{"formula": "LiCoSi2O6", "sg": "No. 15", "case": "(110) face, non-spin-polarized", "xc": "DFT-r2SCAN", "specific surface energy [J m⁻²]": 1.2}
{"formula": "YNiGa", "sg": "No. 62", "xc": "DFT-r2SCAN", "volume [A^3/atom]": 18}
{"formula": "Li4Cu2AlSn2BS10", "sg": "P2221", "xc": "DD-r²SCANH with spin-orbit coupling", "theoretical band gap [eV]": 2.9}
{"formula": "HfFe2Be3", "sg": "P6/mmm", "xc": "DFT-r2SCAN", "largest atomic magnetic moment [μB]": 2.22, "spontaneous magnetization [T]": 0.00, "magnitude of the spin polarisation P at the Fermi energy [%]": 0.00, "ferromagnetic stabilization energy relative to the lowest competing magnetic order [meV per magnetic atom]": -30}
{"formula": "Ba2HfSnO6", "sg": "No. 225", "xc": "QSGW", "theoretical band gap [eV]": 7.3}
{"formula": "Ca3Sn2Se2S3", "sg": "I4/mmm", "xc": "r²SCAN+rVV10", "volume [A^3/atom]": 25}
{"formula": "Li2CaMgAl2N4", "sg": "No. 14", "xc": "DFT-r2SCAN", "B_0 [GPa]": 116}
{"formula": "Li2Nd2Ge3", "sg": "No. 63", "case": "(010) face", "xc": "DFT-r2SCAN", "specific surface energy [J m⁻²]": 1.1}
{"formula": "Fe2Pd7", "sg": "No. 12", "case": "(001) face", "xc": "DFT-r2SCAN", "vacuum work function [eV]": 4.7}
{"formula": "Ac2CoGe", "sg": "No. 160", "xc": "r²SCAN+rVV10", "sliding energy barrier [meV Å⁻²]": 2.37, "interlayer slip barrier (harder-to-shear interface if there are two) [meV Å⁻²]": 2.37}
{"formula": "LaNd3Ga4O12", "sg": "No. 6", "xc": "DFT-r2SCAN", "remark": "4f moments left out", "net magnetization [μB per atom]": 0.0}
{"formula": "Zn15PtTe16", "sg": "No. 121", "xc": "r²SCAN+rVV10", "ΔH_f [eV/atom]": -0.5}
{"formula": "Li2Zr9C6O6", "sg": "No. 12", "xc": "DFT-r2SCAN", "density ρ [g/cm3]": 5.76, "energy above the lowest-energy combination of other phases [meV/atom]": 69, "cohesion energy [eV/atom]": 7.09, "Fermi-level density of states [per eV per atom]": 0.11}
{"formula": "Ca2Cu2Ga", "sg": "Immm", "case": "(110) surface", "xc": "DFT-PBEsol", "specific surface energy [J m⁻²]": 0.8}
{"formula": "CsLa2Y2Te5", "sg": "No. 166", "case": "(0001) face, differently terminated", "xc": "r²SCAN+rVV10", "specific surface energy [J m⁻²]": 0.6}
{"formula": "Nd2Cu(SO4)2(TeO3)2", "sg": "P-1", "xc": "r²SCAN+U", "density ρ [g/cm3]": 5.00, "energy above the lowest-energy combination of other phases [meV/atom]": -15}